First-principles data

1. a Si dangling bond (backed by two Si and one O) near the interface of Al2O3 on Si(001), 0.6 Å into the Si from interface 1, the upper (001) face of Si against Al2O3, total charge 0, reaction: Si-H + HF → Si-F + H2: RPBE + transition-state theory with a kT/h prefactor (remark: one path at one site in one model; not checked against measurements) log10 of the zero-point-corrected forward rate per second (at 125 °C) -3.7, log10 of the zero-point-corrected forward rate per second (at 400 °C) 3.3, log10 of the zero-point-corrected reverse rate per second (at 125 °C) -2.6, log10 of the zero-point-corrected reverse rate per second (at 400 °C) 4.0
2. removal of one chlorine atom from an isolated SiCl2(NH3) molecule to leave SiCl(NH3): B2GP-PLYP-D3(BJ)//ωB97X-D3(BJ) (remark: not checked against measurements) bond dissociation energy at 0 K 4.40 eV
3. O-deficient t-Hf0.25Zr0.75O2 (P42/nmc) with 3.12% of O sites vacant and uncompensated, σ = 0, single SQS configuration, Zr24Hf8O62: HSE06 on r²SCAN+rVV10 geometries (remark: not checked against measurements) highest filled level relative to the polar Pca21 phase's (aligned at the anions) 0.47 eV, lowest empty level relative to the polar Pca21 phase's (aligned at the anions) 0.20 eV
4. Si(100)-(2×1), with one H on each dimer atom, etch step (*Si)2(*SiH)SiF + HF(g) → (*Si)2SiF2 + *SiH2 (HF breaking the Si-Si dimer bond; biaxially strained by -2%), 1.14 nm² cell: rev-vdW-DF2//r²SCAN+rVV10 (remark: r2SCAN+rVV10 missed its lab check on barriers) activation barrier (from the adsorbed state) 1.41 eV, transition-state energy (relative to the separated reactants) 1.08 eV, reverse barrier 2.44 eV
5. In-Ga-Zn oxide (amorphous, 5:1:3 metal atomic ratio), In atom (bonded to 6 O; 3.91 Å from the defect) at interstitial H (charge +1; as a hydroxyl; nearest metals In at 2.3 Å, In at 2.5 Å, In at 2.6 Å, Ga at 2.6 Å and In at 3.2 Å): r2SCAN (remark: such values missed their lab check, which had only other elements; a learned potential made the glass) quadrupole coupling C_Q of ¹¹⁵In -103 MHz, field-gradient asymmetry η 0.55
6. Mg on Mo's site in free-standing monolayer 2H-MoS2: HSE06 (remark: a lower bound, as the guest's own compounds aren't counted; not checked against measurements) formation energy when neutral (Mo-rich, with Mg from hcp Mg) 4.17 eV, formation energy when neutral (S-rich, with Mg from hcp Mg) 1.25 eV
7. isolated Mn⁰–Zr⁰ atom pair, lowest electronic state found, relative to the separated-atom limit: scalar-relativistic LDA (remark: not checked against measurements) interaction energy (0.6 Å apart) 915.7 eV, interaction energy (0.7 Å apart) 520.5 eV, interaction energy (0.8 Å apart) 287.9 eV, interaction energy (0.9 Å apart) 161.9 eV, interaction energy (1 Å apart) 92.14 eV, interaction energy (1.1 Å apart) 51.84 eV
8. the aqueous cleavage of the Si-Si bond of Si(SiH3)(OH)2-SiH3 (a cluster model of silicon) by HF with acetic acid, 3 further explicit waters, etchant at 1 mol/L, its parts already together, an alternative to the lowest path found, associative path: ωB97M-V/SMD//B3LYP-D4 (remark: this method missed its lab check) Gibbs energy barrier at 25 °C (largest rise from the reactants or any minimum reached first) 75.5 kJ/mol
9. reaction Si2H6* → 2 SiH3* on Si-terminated C54-TiSi2(111) precovered with 4.4 CH3CH(CH3)O per nm², slab cell with a surface area of 1.36 nm²: optB88-vdW//rev-vdW-DF2 (remark: not checked against measurements; the surface itself rearranges; the layer rearranges into a lower form than its reference; an adsorbed state may be short-lived; the layer has a lower arrangement that the search missed; the search may have missed a lower arrangement of the layer) reaction energy (each species adsorbed separately) 0.96 eV
10. Mo(OH)Cl4 adspecies on the Si termination of tetragonal MoSi2(112): rev-vdW-DF2 (remark: this method missed its lab check) formation energy (against Mo(s), HCl(g), H2O(g) and H2(g)) -4.25 eV
11. β-Ga2O3 (space group C2/m), C on O's site next to Si on Ga's site, charge -1, on the O site with 4 Ga at 1.87 to 2.07 Å and the Ga site with 4 O at 1.84 to 1.87 Å, atom: C with 1 Si at 1.76 Å and 3 Ga at 1.95 to 2.00 Å, part of the defect: HSE06 ΔSCF on r²SCAN geometries (remark: such values missed their lab check) core-level C 1s binding-energy shift (relative to interstitial C at charge +4) -12.09 eV
12. substitutional As at the Al site 4.9 Å below the Al/Sc-terminated Al3Sc(111) surface: rev-vdW-DF2 (remark: this method missed its lab check on pure metals) substitution energy (As taken from gaseous AsH3 minus 3/2 H2, Al returned to solid Al) -0.89 eV
13. reaction IrCp(CO)2* + O* → IrCp(CO)* + CO2* on Ir(111): r²SCAN+rVV10//rev-vdW-DF2 (remark: this method puts whole depositions too far uphill) reaction energy (each species adsorbed separately) 0.57 eV
14. 4H-SiC, Cd(Si) defect, at a hexagonal (h) Si lattice site, total spin moment 1 μB in the -1 charge state and 0 μB in the -2 charge state: DD-r²SCAN + one-dimensional multiphonon theory with HSE06 coupling (remark: from an extrapolated curve; other routes probably dominate; such values missed their lab check badly, and real capture can be far faster) direct multiphonon capture cross-section at 300 K (hole capture at charge -2) 1.3e-19 cm²
15. NbP (space group I4_1md), slip on (112) with slip vector [1-10], interlayer distance across the slip plane: 1.82 Å: r2SCAN (remark: not checked against measurements) unstable stacking fault energy (relaxed only along the normal) 3018 mJ/m², fraction of the slip at the energy's maximum (relaxed only along the normal) 0.5, greatest restoring stress (relaxed only along the normal) 24.78 GPa
16. the Σ3 (55-1)/(117)[1-10] asymmetric tilt grain boundary in CsCl-type IrAl: RPBE (remark: not checked against measurements; a lower structure may exist) grain boundary energy 1.080 J/m²
17. RuAl(110) (clean surface), C atom (bonded to 3 H and Si; one of 2 alike) of intact adsorbed SiMe2Cl2, adsorbate coverage of 1.00 per nm²: r²SCAN on r²SCAN+rVV10 geometries (remark: at best metastable, as a reacted form is lower) Bader charge of C (ground state) -0.87 e, range of the initial-state C 1s shifts over the like atoms (highest less lowest) 0.21 eV
18. reaction Ti(N(CH3)2)2* + H* → Ti(N(CH3)2)* + HN(CH3)2* on N/Ti-terminated TiN(100): rev-vdW-DF2 (remark: this method puts whole depositions too far uphill) reaction energy (each species adsorbed separately) 1.06 eV
19. Si0.5Ge0.5(100), with OH on each dimer's Si and H on its Ge, on alternate sides of the row, recoil ejection of GeH from the surface, kick along the outward normal to the group GeH as a whole, which has 1 Ge-Ge and 2 Ge-Si bonds to the surface and whose Ge lies 2.12 Å below the highest atom, 1.22 nm² cell at 0 K: r2SCAN length of its Ge-Ge bond to the surface (before the kick) 2.45 Å, mean length of its Ge-Si bonds to the surface (before the kick) 2.44 Å, Ge-H bond length within the group (before the kick) 1.55 Å, total Bader charge of the group (before the kick) -0.20 e
20. Al (space group Fm-3m), (111) cleavage through a layer of substitutional Ca on Al sites, calcium sheet concentration 3.63/nm², equivalent to 1 in every 4 primitive planar cells, neutral supercell, split at an interlayer distance of 2.30 Å: PBEsol on rescaled r²SCAN geometries (remark: the same calculation in r2SCAN missed its lab check) change in the relaxed work of separation per Ca atom (its segregation energy from the crystal to the new surface, negative if it embrittles) -0.92 eV, relative change in the relaxed work of separation (from the pure crystal's) -27.0 %
21. amorphous TiO2 with 4.1 OH per nm², reaction HfCl4 → HfCl3* + Cl*, 1.46 nm² cell: r²SCAN+rVV10 (remark: not checked against measurements; one patch of a glass that a learned potential made; other bonds change too) reaction energy (from the separated reactants to the adsorbed products) -1.79 eV
22. amorphous InGaZnO4 with 6.9 OH per nm², reaction HfCl4 → HfCl3* + Cl*, 1.16 nm² cell: ωB97M-V//r²SCAN+rVV10 (remark: not checked against measurements; one patch of a glass that a learned potential made; other bonds change too; the slab has a lower form) reaction energy (from the separated reactants to the adsorbed products, with the surface annealed) -3.40 eV
23. adsorbate-free Rh(111), O atom (bonded to C, and to Rh of the surface) of intact adsorbed CF3COOH, adsorbate coverage of 1.01 per nm²: r²SCAN on r²SCAN+rVV10 geometries Bader charge of O (ground state) -1.07 e, Bader charge of O (with the core hole, counting its charge) -0.71 e, adsorbate's gain of Bader electrons with the core hole (which overstates the charge transfer) 0.70
24. Lu2Cu2In (space group P4/mbm), cell and coordinates from the r²SCAN meta-GGA: r²SCAN + Boltzmann transport with a constant relaxation time (remark: this method missed its lab check on Hall coefficients for a constant mean free path; so anisotropic that a polycrystal's value can lie far from the mean) ordinary weak-field Hall coefficient at 295 K (negative if electron-like) (field along a) 2.47 ×10⁻¹⁰ m³/C, ordinary weak-field Hall coefficient at 295 K (negative if electron-like) (field along c) 2.60 ×10⁻¹⁰ m³/C, ordinary weak-field Hall coefficient at 295 K (negative if electron-like) (averaged over directions) 2.51 ×10⁻¹⁰ m³/C
25. InN (space group P6_3mc), slip on (10-10) with slip vector [0001], interlayer distance across the slip plane: 2.05 Å: r2SCAN slip vector length 5.722 Å
26. cubic BAs, Li(i) defect, N_defect = 1e20 cm^-3, charge state +1, free-carrier scattering omitted: HSE06 (partly with r²SCAN force constants) + T-matrix and Boltzmann transport (remark: the same calculation in r2SCAN missed its lab check on dopants that give free carriers) reduction of the lattice thermal conductivity at 300 K 79 %, added thermal resistivity at 300 K 2.3 m K/kW
27. gaseous AlCl(NEt2), name: chloro(diethylamido)aluminium: ωB97M-V//ωB97X-D3(BJ) (remark: not checked against measurements) vertical ionization energy 7.66 eV, adiabatic ionization energy 6.30 eV, vertical electron affinity 1.23 eV, adiabatic electron affinity 1.87 eV, anion vertical detachment energy 2.29 eV
28. the reaction CH3OH* → CH2OH* + H* on Al-terminated Al3Ti(110): RPBE//rev-vdW-DF2 activation barrier from the adsorbed reactant 1.82 eV, energy of the transition state relative to the gas-phase reactant 1.57 eV
29. zinc-blende InSb, Na(i) defect: HSE06 + a hydrogenic model with r²SCAN's band mass (remark: an unsure finite-size correction; a lower state may be missing; spin-orbit coupling matters here, and is left out; this method missed its lab check) transition level above valence band (+1/0) 0.36 eV, transition level below conduction band (+1/0) 0.00 eV
30. AlH3Cl* → AlH3* + Cl* step on the Al-terminated γ-TiAl(110) slab: RPBE//rev-vdW-DF2 (remark: a bond is so stretched that an adsorbate may be little more than its pieces; the saddle has no imaginary mode on a rigid slab) activation barrier from the adsorbed reactant 0.79 eV
31. methyl-terminated OSG (SiCOH) with Me/Si = 1.0 (Si22C22O33H66 cell), reaction Si-CH3 + HF → Si-F + CH4 of one molecule with one Si-CH3 bond, via the lowest-energy TS located among the bonds studied: rev-vdW-DF2 on r²SCAN+rVV10 geometries (remark: barely checked against measurements; the glass is a bond-switching model; probably about 0.2 eV too low, to judge by coupled cluster on molecules) activation barrier (from the molecule's lowest state beside the bond) 1.72 eV
32. GaAs (F-43m) with Si on 3.12% of the Ga sites (6.9×10²⁰ cm⁻³), periodic array of neutral dopants, at the undoped r2SCAN lattice, no spin-orbit coupling: HSE06 on r²SCAN geometries (remark: not checked against measurements) dopant scattering potential for electrons (rms matrix element times cell volume, between states 0.96 Å⁻¹ apart and 0.42 eV from the band edge) 82 eV Å³